formula, symmetry, system, functional, remark, result
"barium-doped HfO2, monoclinic P21/c polymorph, 6.25% cation-site substitution, 3.12% of O sites vacant as compensation", -, "clamped to the polar phase's (001) plane at +2% biaxial strain, in its own lowest orientation, one quasi-random Hf30Ba2O62 cell", r2SCAN+rVV10, the monoclinic phase is strongly distorted, average first-shell bond length of Hf 2.114 angstrom
single Pd adatom on uncoated GaAs(110), -, -, transition-state theory on PBEsol with r2SCAN+rVV10's prefactor, "the same calculation in r2SCAN+rVV10 missed its lab check on barriers; it lies within the top layers, so is no ordinary adatom", site-to-site jump frequency per path along the easiest direction at 25 °C 1600 s⁻¹; site-to-site jump frequency per path along the easiest direction at 100 °C 100000 s⁻¹; site-to-site jump frequency per path along the easiest direction at 250 °C 1.2e+07 s⁻¹; site-to-site jump frequency per path along the easiest direction at 400 °C 1.7e+08 s⁻¹
OH-covered wurtzite ZnO(0001) with 5.6 bridging OH groups per nm², -, "reaction O-SnBr3* + H2O → O-SnBr2(OH)* + HBr (co-reactant's ligand exchange; following O-H* + SnBr4 → O-SnBr3* + HBr; the grafted Sn is bonded to one O and one OH of the surface), 1.08 nm² cell", RPBE//r2SCAN+rVV10, not checked against measurements; other bonds change too; the polar slab has an unscreened field; the reference surface relaxed to a lower form, energy of the separated products relative to the separated reactants 0.59 eV
4H-SiC, -, "complex of vanadium on the Si site and Mg on the Si site, 4H polytype, charge 0, Cs symmetry, local vibrational mode: the 2nd highest of 3, mostly of atoms other than the defect's Mg, in a phonon gap", RPBE at r2SCAN's lattice, "its lab check passed, but had no case like this", "harmonic mode frequency ω (96-site supercell, Brillouin zone sampled at one point) 703 cm⁻¹"
interstitial O near the interface of amorphous Al2O3 on β-Ga2O3(-201), -, "3.1 Å into the amorphous Al2O3 from interface 1, bonded to 2 Al + 1 O at charge +2, bonded to 3 Al at charge -2", HSE, one site in one model; its depth differs with its charge; this method missed its lab check, (+1/0) charge transition level above the a-Al2O3 VBM 1.50 eV; CTL (+1/0) depth below the a-Al2O3 CBM 3.94 eV
MoP, P-6m2, "N trapped at a vacancy of P, N next to 6 Mo", PBEsol on rescaled r2SCAN geometries, not checked against measurements, "binding energy E_b between the vacancy and the N interstitial (zero-point vibrations omitted, positive if binding is favourable) 3.63 eV; N–vacancy binding energy (relative to interstitial N, positive for attraction, with r2SCAN ZPE correction) 3.70 eV"
BaTiO3–CaTiO3 perovskite superlattice with (111) orientation, -, "1 and 1 cation planes in turn, stress-free, space group R3, pseudocubic axes a ≤ b ≤ c, single domain at 0 K and fixed strain", GGA-PBEsol, "the same calculation in r2SCAN+rVV10 missed its lab check; the cell is polar, so this may be a frozen ferroelectric's response", "k value normal to the layers between fields of ±1 MV/cm 60.8; ΔP(1 MV/cm) normal to the layers, stiffer sense 5.13 μC/cm²; stored electrical energy per unit volume at 1 MV/cm normal to the layers, in the stiffer sense 2.56 J/cm³; polarization change ΔP from a field of 1 MV/cm perpendicular to the layers, in the softer sense 5.45 μC/cm²; U_e at 1 MV/cm, field normal to the layers in the softer sense 2.77 J/cm³"
short-circuited TiN(111)/Hf0.5Zr0.5O2(001)/TiN(111) capacitor with a polar Pca2_1 film and Ti-terminated electrodes, -, "8 cation planes thick, ordered alloy, rock-salt TiN strained to fit the film, abrupt single-domain model, polarization counted from cubic fluorite, polarized from bottom to top, with one O vacancy between cation planes 2 and 3 from the bottom, on a site that is fourfold in the bulk, one per 79 Å², neutral cell", LDA on r2SCAN+rVV10 geometries, not checked against measurements; the film became distorted at an interface, uncorrected vacancy formation energy referenced to O2 at 0 K 6.59 eV
V_O near the a-La2O3/a-HfO2 interface, -, "3.5 Å into the amorphous La2O3 from interface 1, at a site bonded to 4 La, Fermi level at the VBM of amorphous La2O3, against O2 molecules", r²SCAN, one site in one model; a lower electronic state wasn't relaxed; includes a wider rearrangement of the stack; not converged with the cell's size; not checked against measurements, E^f (q = 0) 6.73 eV
amorphous In-Zn oxide (In:Zn = 2:1), -, "O atom (neighbours Zn at 1.89 Å (which has 4 O), In at 2.11 Å (6 O), In at 2.18 Å (6 O), In at 2.27 Å (6 O)), defect-free, quenched sample 7, 1 eV broadening, energy scale calibrated to ZnO's measured peak", LAK with a full core hole on r2SCAN geometries, such values missed their lab check; a learned potential made the glass, O K-edge absorption onset at a cross section of 0.25 Mb 531.95 eV; intensity-weighted mean energy of the O K-edge absorption (528–548 eV) 538.55 eV; oxygen K-edge absorption peak energy (1st of 3 peaks) 533.6 eV; O K-edge XAS peak position (peak 2 of 3) 538.4 eV; oxygen K-edge NEXAFS peak position (3rd peak out of 3) 543.1 eV
"Li-substituted CdTe (F-43m, 3.12% Li occupancy on the Cd site, 4.5×10²⁰ cm⁻³)", -, "periodic array of neutral dopants, at the undoped r2SCAN+rVV10 lattice, no spin-orbit coupling", HSE06 on r2SCAN geometries, not checked against measurements, "Fermi level penetration into the valence band (rigid bands of the pure host, same hole density) 0.131 eV; D(E_F) for rigid bands of the pure host at matched hole density 5.2e+21 per eV per cm³"
diamond (C), -, "Bi on a lattice site, neutral, 1 unpaired electron, 1e20 defects/cm³", r2SCAN + T-matrix and Boltzmann transport, this method missed its lab check; leaves out scattering by the defect's spin or reorientation, κ_ph at T = 200 K 359 W/(m·K); κ_ph at T = 400 K 362 W/(m·K); κ_ph at T = 600 K 348 W/(m·K)
gas-phase ligand-exchange reaction AlH(CH3)2 + SiH(CH3)3 → AlH2(CH3) + Si(CH3)4, -, -, transition-state theory with Eckart tunneling on PW6B95-D3(BJ)//ωB97X-D3(BJ), not checked against measurements, "log10 rate constant (cm3 molecule-1 s-1, 100 °C, high-P limit) -27.4; log10 rate constant (cm3 molecule-1 s-1, 200 °C, high-P limit) -24.8; log10 rate constant (cm3 molecule-1 s-1, 300 °C, high-P limit) -23.1; log10 rate constant (cm3 molecule-1 s-1, 400 °C, high-P limit) -21.8"
hexagonal VSi2, P6_222, "F in an interstitial position, under 1 bar of F2, if no compound forms", PBEsol on rescaled r2SCAN geometries, not checked against measurements, log10 of the equilibrium concentration of dissolved F in atoms per host atom at 100 °C -24.9; log10 of the equilibrium concentration of dissolved F in atoms per host atom at 400 °C -15.7; log10 of the equilibrium concentration of dissolved F in atoms per host atom at 800 °C -11.5
"CoCp(CO)2 adsorbed on fluorinated bixbyite Y2O3(111), with 3.1 bridging F per nm²", -, "coverage 0.52 per nm², intact", RPBE-D3//r2SCAN+rVV10, not checked against measurements, "electronic adsorption energy ΔE_ads, exothermic negative -0.53 eV"
interstitial H in amorphous In-Si oxide (In:Si = 14:1), -, mean over sites, HSE06 + transition-state theory with r2SCAN prefactors, a learned potential made the glass; not checked against measurements, "order of magnitude (log10) of the per-second rate at which the proton moves to another O by its lowest-barrier hop at 100 °C, charge state +1 5.9; order of magnitude (log10) of the per-second rate at which the proton moves to another O by its lowest-barrier hop at 250 °C, charge state +1 7.9; order of magnitude (log10) of the per-second rate at which the proton moves to another O by its lowest-barrier hop at 400 °C, charge state +1 9.0"
near-interface H interstitial in the nitrided SiO2/4H-SiC(11-20) stack, -, "2.3 Å into the amorphous SiO2 from interface 1, bonded to 1 N at charge +1, bonded to 1 Si at charge -1", HSE, one site in one model; one charge is only metastable; its depth differs with its charge; this method missed its lab check, position of the +1/0 charge transition level relative to the valence-band maximum of 4H-SiC 3.98 eV; E_C − E(+1/0) for 4H-SiC -0.84 eV; (+1/0) charge transition level above the a-SiO2 VBM 6.52 eV; CTL (+1/0) depth below the a-SiO2 CBM 0.95 eV
reaction of Ta(CH3O)2F3 with CH3OH to form Ta(CH3O)3F2 and HF in the gas phase, -, -, collision-limit rate theory on PW6B95-D3(BJ)//ωB97X-D3(BJ), "the same calculation in ωB97M-V missed its lab check on rates; no saddle was found, and the real rate may be far lower", base-10 logarithm of an upper limit to the limiting high-pressure rate constant k_∞ in cm³ molecule⁻¹ s⁻¹ at 100 °C -13.8; base-10 logarithm of an upper limit to the limiting high-pressure rate constant k_∞ in cm³ molecule⁻¹ s⁻¹ at 200 °C -13.1; base-10 logarithm of an upper limit to the limiting high-pressure rate constant k_∞ in cm³ molecule⁻¹ s⁻¹ at 300 °C -12.7; base-10 logarithm of an upper limit to the limiting high-pressure rate constant k_∞ in cm³ molecule⁻¹ s⁻¹ at 400 °C -12.3
gas-phase protolysis Ir(CH2CHCHCH2)Cp + CH3OH → Ir(CH2CHCHCH2)(CH3O) + CpH, -, -, PBE0-D3(BJ)//ωB97X-D3(BJ), the same calculation in ωB97M-V missed its lab check on activation energies; the saddle lies below the separated products, ΔH‡(298 K) relative to separated reactants on the singlet surface 131.1 kJ mol⁻¹
amorphous Al2O3 on an amorphous InGaZn4O7 substrate, -, O atom (bonded to 3 In at 2.07 to 2.15 Å; 2.4 Å from the defect's centre; 2.6 Å into the amorphous InGaZn4O7 from the interface) at an O vacancy (charge 0; 1.4 Å into the amorphous InGaZn4O7 from the interface) in a stack, PBEsol ΔSCF on HSE06 geometries, atoms' shifts narrowly missed their lab check; one small model of the interface, "oxygen 1s binding energy minus its average over the interior of the amorphous InGaZn4O7 lacking the defect -0.43 eV; initial-state component of the O 1s binding-energy shift, referenced to the average peak position inside the pristine a-InGaZn4O7 -0.18 eV; O 1s final-state shift, referenced to the mean peak position in the interior of the pristine amorphous InGaZn4O7 -0.25 eV"
freestanding (100)-oriented cubic Fm-3m HfO2 thin film with a thickness of 6 cation layers, -, with 2 H2O taken up on each face per 25 Å² cell, r2SCAN+rVV10, "not checked against measurements; the film left that phase as it relaxed, and what it became depends on the search; sensitive to the arrangement of H", average bond length of 1-fold cation-coordinated H2O at the termination with the lower vacuum level 2.35 angstrom; average H2O Bader charge on the termination with the lower vacuum level (species bound to 1 cation) 0.01 e
amorphous gallium zinc oxide with an atomic Ga:Zn ratio of 1:1, -, "O atom (bonded to 2 Ga and 1 Zn at 1.83 to 1.93 Å), defect-free, quenched sample 3", LAK on r2SCAN geometries, such values missed their lab check; a learned potential made the glass, NQCC C_Q for ¹⁷O 5.75 MHz
cubic BN, -, "vacancy–Si complex (v_N–Si_B), charge -1, spin 1/2, about C1 symmetry, nucleus: Si with 3 N at 1.89 to 1.97 Å and 3 B at 2.00 to 2.14 Å, part of the defect, 2.14 Å from the atom with the most spin", HSE, -, N↑ − N↓ in the atom's Voronoi cell 0.188 electrons; site-projected net spin of s character (PAW sphere) -0.003 electrons; site-projected net spin of p character (PAW sphere) 0.082 electrons; d contribution to the site's PAW-sphere spin magnetisation 0.046 electrons
"thermal ALD of Ru on Ru(10-11) using sequential pulses of Ru(C6H6)(chd), O3 and H2", -, "doses: 10 Pa for 2 s then 100 Pa for 10 s then 100 Pa for 10 s, with 5 s purges, chd: 1,3-cyclohexadiene", a mean-field microkinetic model on optB88-vdW//rev-vdW-DF2 (worse than guessing on published processes), "this model missed its lab check; the model has no sink for the precursor's carbon, so any that stays limits growth; saturation is unsure, as dense layers rebuild the surface; the window has gaps", "lower bound of the atomic layer deposition temperature window, scanned over 50–400 °C 100 °C"
SiH2I2 adsorbate on the clean (110) face of rutile-structured TiO2, -, "coverage 0.87 per nm², intact", rev-vdW-DF2//r2SCAN+rVV10, "not checked against measurements; depends on the slab's thickness; at best metastable, as a reacted form is lower in r2SCAN+rVV10", "electronic adsorption energy ΔE_ads, exothermic negative -0.76 eV"
amorphous Ga2O3, -, "Ga atom (neighbours O at 1.81, 1.82 and 1.83 Å; H at 1.68 Å; nearest metal Ga at 2.96 Å; 1.68 Å from the defect) at an O vacancy holding one H (charge +1; as H on metal; the missing O was bonded to 3 Ga; nearest metals Ga at 1.9 Å, Ga at 1.9 Å, Ga at 2.2 Å, Ga at 3.2 Å and Ga at 3.4 Å)", r²SCAN, "not checked against measurements; a learned potential made the glass; without the cell's charged background, about 0.2 eV higher per unit of positive charge; with the core hole its sign may differ", "Ga 1s binding energy shift in the initial-state approximation, relative to the Ga mean in the pristine film 0.34 eV; ΔE_B(Ga 1s, initial state) with respect to the same site in the defect-free cell 0.65 eV"
pristine CoSi2(111) terminated by a complete Si–Co–Si triple layer, -, "C atom (bonded to H and 2 C; one of 4 alike) of intact adsorbed ZrCp(NMe2)3, coverage 0.91 per nm²", r2SCAN on r2SCAN+rVV10 geometries, "partly dissociated, with a bond stretched by over 18%; the hole is probably overscreened in this small cell; a charge-transfer final state, so the main line may lie higher", atoms-in-molecules (AIM) charge on C with the core vacancy present and its charge counted -1.26 e; Bader electron gain ΔN of the adsorbate in response to core ionization (overestimates the transferred charge) 0.69
orthorhombic IrSi, Pnma, "freestanding [001]-oriented nanowire, 0.86 nm in diameter,, 26 atoms per repeat, as Ir13Si13", PBEsol on rescaled r2SCAN geometries, this method missed its lab check on elements' work functions, work function 4.83 eV
CH3NCH2(a) → CH3NCH(a) + H(a) on the Pt(111) facet, -, -, RPBE//rev-vdW-DF2, -, "E_a from the adsorbed reactant 0.53 eV; E_a,app (from the gas-phase reactant) 0.07 eV"
In_Al defect near the interface between amorphous Al2O3 and the amorphous InGa3Zn2O8 beneath it, -, "0.9 Å into the amorphous Al2O3 from interface 1, at a site bonded to 6 O, Fermi level at the VBM of amorphous InGa3Zn2O8, against tetragonal In and fcc Al", r²SCAN, one site in one model; not checked against measurements, E^f (q = 0) 3.78 eV
HfZrO4, Pc, "vacancy–La complex (v_O–La_Hf), polar orthorhombic phase, Hf and Zr in alternate (001) planes, charge 0, spin 1/2, on the O site with 2 Hf and 1 Zr at a mean 2.11 Å, about C1 symmetry, nucleus: O with 2 Hf at 2.08 to 2.33 Å and 2 Zr at 2.17 to 2.23 Å, 2.23 Å from the atom with the most spin", HSE, "the sign means little, as η is near 1", C_Q(¹⁷O) -0.93 MHz; asymmetry parameter η 0.99
"thermal ALD of TiSi2 from Ti(CH3)Cl3 with successive SiHCl3 and H2 doses, on the (021) face (a < c < b) of C49-TiSi2 terminated by Si", -, "doses: 10 Pa for 2 s then 100 Pa for 10 s then 100 Pa for 10 s, with 5 s purges", a mean-field microkinetic model on optB88-vdW//rev-vdW-DF2 (worse than guessing on published processes), "this model missed its lab check; the model has no sink for the precursor's carbon, so any that stays limits growth; some by-products' volatility is assumed; saturation is unsure, as dense layers rebuild the surface; etching, with solid C favoured; that may be false, as this functional puts deposition too far uphill; the cycles swing, perhaps falsely, and their mean is taken", net growth per cycle (GPC) of Si at 300 °C -1.7 atoms/nm²; net growth per cycle (GPC) of Ti at 300 °C -0.86 atoms/nm²